Calculated properties

crystal, case, theory, remark, result
bare (100)-oriented Ge surface reconstructed into a p(2×2) pattern of tilted dimers, "reaction Si3H8 → SiH(SiH3)2* + H*, cell footprint 1.28 nm²", r²SCAN+rVV10, -, length of the new Si-Ge bond in the product 2.39 Å; length of the new H-Ge bond in the product 1.54 Å
Cl-covered Si0.5Ge0.5(100)-(2×1) in which both atoms of every dimer carry one Cl each, "reaction SiH3Cl → SiH3* + Cl* (opening one of the surface's Si-Ge bonds), cell footprint 1.22 nm²", r²SCAN+rVV10, one random arrangement of the alloy, length of the new Si-Ge bond in the product 2.40 Å; length of the new Cl-Si bond in the product 2.07 Å